First-principles data

[DFT-PBEsol] yttrium palladium arsenide (YPdAs), (100)-oriented film, slab thickness of about 14 Å, indexed in the ordered cell, Y atoms nearest the surface replaced with Sc: mean density of states in a window of roughly ±0.2 eV centred on EF = 0.265 states/eV per atom
[sX-LDA] hexagonal GeSb4Te7: computed largest eigenvalue gap in the neighborhood of the Fermi level = 0.332 eV, computed HOMO-LUMO energy gap ΔEHL = 0.332 eV; vs lab value: GeSb4Te7 (amorphous): optical gap 0.5 eV (film, optical transmission)
[rVV10] Sb4Te7Y (space group P-3m1), Mn dopant on a Sb site (6-fold site), substituted fraction x = 1/12: mean density of states in a window of roughly ±0.4 eV centred on EF = 0.411 states/eV per atom, spin polarization P close to the Fermi level = -5.36 %, total magnetization of the cell = 4.841 μB, maximum site-projected spin moment = 4.266 μB
[HISS] cesium iron oxide (Cs4Fe2O5) (space group C2/c), Ge dopant on a Fe site, substituted fraction x = 1/8 (remark: not the ground state): computed HOMO-LUMO energy gap ΔEHL = 2.399 eV, total magnetization of the cell = 34 μB, maximum site-projected spin moment = 3.932 μB
[HISS] ZrNiAl-type LaPdSn, (10-10) surface, film thickness 13.1 Å: vacuum work function = 2.73 eV
[r2SCAN0] orthorhombic AgAlO2, Rh dopant on an Ag site, substituted fraction x = 1/8: computed HOMO-LUMO energy gap ΔEHL = 2.042 eV, total magnetization of the cell = 2 μB, maximum site-projected spin moment = 1.601 μB
[DFT-HSE06] barium iridium oxide (Ba3IrO6) (space group C2/m): cell length a = 10.47 Å, unit-cell edge length b = 6.077 Å, lattice parameter c = 6.298 Å, mass density = 6.947 g/cm^3, avg. NN distance rNN = 2.146 Å, conventional unit cell angle β = 123.3 °
[DFT-HSE06] ScW (space group P4/nmm), (001) surface, 7.5 Å film (remark: doubtful: it includes the strain energy of another functional's geometry): surface energy per unit area = 0.79 J/m^2
[DFT-HSE06] BaH2I2O7 (space group C2/c): computed largest eigenvalue gap in the neighborhood of the Fermi level = 5.316 eV, computed HOMO-LUMO energy gap ΔEHL = 5.316 eV
[r2SCAN+rVV10] Mo3S6Se2Sn (space group P3m1), neutral missing S atom (site 6 of 6), 36-atom simulation cell, with respect to the elemental phases: ΔEf = 3.62 eV
[MACE-MPA-0+D3(BJ) (machine-learned potential)] BiPRh2S2 (space group P21): polycrystalline shear wave velocity = 2.816 km/s, Debye temperature (elastic) = 362.3 K
[DD-r2SCANH] copper tungsten oxide (Cu2WO4) (space group P-1), Ca dopant on a Cu site (site 1 of 5), substituted fraction x = 1/8 (remark: doubtful: the result may have an error that comes from the set-up or the analysis): maximum site-projected spin moment = 0.338 μB